Computed values

Crystal  Symmetry  Method  Result
MnMoP2  P-3m1, No. 164  r²SCAN  density of states within about 0.2 eV of the Fermi level 0.470 states/eV per atom; mean Fermi velocity 4.027 10⁵ m/s; spin polarisation near the Fermi level -4.41 %; largest spin moment on one atom 2.376 μB
KTiOS  Pmm2  GGA-PBE  magnetic moment 0.25 μB/atom